Computed values

clean β-Si3N4(0001) surface, N atom (bonded to 2 C and Ta, and to Si of the surface; N-C 1.49 to 1.50 Å, N-Ta 2.38 Å, N-surface Si 1.85 Å) of intact adsorbed Ta(NMe2)5, at a coverage of 0.67/nm² | HSE06 ΔSCF on r2SCAN+rVV10 geometries (remark: not checked against measurements; the surface is metastable, as it has a lower form; at best metastable, as a reacted form is lower) | core-level N 1s binding-energy shift (relative to N bonded to 2 C and Ta in gaseous Ta(NMe2)5, a mean over 5 such atoms) 2.02 eV